Simulation summary

Interstitial Ni in wurtzite GaN [P63mc] (charge +2, spin 1, about C3v symmetry, nucleus: Ga with 4 N at 1.94 to 1.99 Å, 3.79 Å from the atom with the most spin, mean of 3 alike) was studied in DD-PBE0 on HSE06 geometries (remark: the isotropic part lacks core polarization), where its isotropic ⁶⁹Ga hyperfine coupling a equals -0.31 MHz and its axial ⁶⁹Ga hyperfine coupling b (A∥ = a + 2b) equals 0.78 MHz.
Mg incorporated on the Ga sublattice in beta-gallium oxide [C2/m, no. 12] (charge 0, spin 1/2, on the Ga site with 6 O at a mean 2.00 Å, about C1 symmetry, nucleus: Ga with 4 O at 1.81 to 1.92 Å, 1.92 Å from the atom with the most spin) was studied in r2SCAN on HSE06 geometries (remark: the isotropic part lacks core polarization; in a test radical the isotropic part was over 25% off the all-electron value), where its isotropic ⁶⁹Ga hyperfine coupling a equals -75.2 MHz and its axial ⁶⁹Ga hyperfine coupling b (A∥ = a + 2b) equals 1.86 MHz.